As measured, unstrained SrS (Fm-3m) has a band gap of 4.1 eV (298 K). According to GW (G0W0 from PBE), rock-salt strontium sulfide ([001]–[110] shear strain: +3%) has a calculated bandgap energy of 3.81 eV.
At the DFT-PBE level, lutetium monosulfide (LuS) in No. 225 (constrained to the ScS lattice) shows a calculated bandgap energy of 0.00 eV.